First-principles data

IrNiScTi (110) surface (#216), 6.6 Å slab by DFT-LDA -> WF 3.73 eV
MnRh3Ti4 (110) surface (#123), 6.3 Å slab by r2SCAN meta-GGA -> WF 4.37 eV
germanium monoxide, As-for-O substitution (As_O) in a sheet, with 12.5% arsenic by HSE06 hybrid DFT (remark: doubtful) -> WF 4.80 eV
Co2Hf3Si4 (110) surface (#12), 7.1 Å slab by HSE06 hybrid DFT -> WF 3.65 eV
Al2Au6Cu (010) surface (#69), 11.2 Å slab by HSEsol -> WF 4.69 eV
Y5Ag (P4/mmm), (110) surface, 10.0 Å film by HISS -> WF 2.75 eV
CPRu2Y (100) surface (#63), 7.5 Å slab by r2SCAN meta-GGA -> WF 4.02 eV
CaPtAl (P4/nmm), (100) surface, 10.5 Å film by r2SCAN meta-GGA -> WF 3.50 eV